1. tetragonal ZnSr$_4$ (No. 87): PET-MAD-S 1.6 (machine-learned potential) elastic constant C$_{44}$ 9.40 GPa, Hill-averaged Poisson ratio 0.312, longitudinal sound velocity v$_l$ (polycrystalline) 2.498 km/s, transverse wave speed c$_T$ in a polycrystalline solid 1.306 km/s, θ$_D$ from elastic constants 122.3 K
2. tetragonal Co$_4$ZrP$_2$ (No. 136): PET-OMat-S (machine-learned potential) elastic constant C$_{44}$ 118.4 GPa, Hill-averaged Poisson ratio 0.285, longitudinal sound velocity v$_l$ (polycrystalline) 6.759 km/s, transverse wave speed c$_T$ in a polycrystalline solid 3.706 km/s, θ$_D$ from elastic constants 537.5 K
3. LiAlS2 (I-42d): DFT (r2SCAN) elastic constant C$_{44}$ 38.05 GPa, Hill-averaged Poisson ratio 0.290, longitudinal sound velocity v$_l$ (polycrystalline) 6.314 km/s, transverse wave speed c$_T$ in a polycrystalline solid 3.436 km/s, θ$_D$ from elastic constants 421.2 K
4. Sr2PdZn (R3m): SevenNet-0 (machine-learned potential) elastic constant C$_{44}$ 1.38 GPa, Hill-averaged Poisson ratio 0.392
5. tetragonal Cu$_3$Au$_4$ (No. 139): EAM (force field) (remark: doubtful: it relaxed to a cell whose proportions differ from the given one's by over 8%) elastic constant C$_{44}$ 62.60 GPa, Hill-averaged Poisson ratio 0.412, longitudinal sound velocity v$_l$ (polycrystalline) 3.826 km/s, transverse wave speed c$_T$ in a polycrystalline solid 1.482 km/s, θ$_D$ from elastic constants 205.8 K
6. rhombohedral InGeTe$_3$ (No. 148): MACE-MPA-0+D3(BJ) (machine-learned potential) elastic constant C$_{44}$ 13.28 GPa, Hill-averaged Poisson ratio 0.291
7. Mn3Ga4 (R-3m): PET-OMat-S (machine-learned potential) elastic constant C$_{44}$ 30.35 GPa, Hill-averaged Poisson ratio 0.272, longitudinal sound velocity v$_l$ (polycrystalline) 4.005 km/s, transverse wave speed c$_T$ in a polycrystalline solid 2.242 km/s, θ$_D$ from elastic constants 303.0 K
8. cubic Co$_6$Ta$_2$B (No. 225): DFT-PBEsol elastic constant C$_{44}$ 129.6 GPa, maximum local spin moment 0.165 μB, Hill-averaged Poisson ratio 0.308, longitudinal sound velocity v$_l$ (polycrystalline) 5.985 km/s, transverse wave speed c$_T$ in a polycrystalline solid 3.153 km/s, θ$_D$ from elastic constants 472.9 K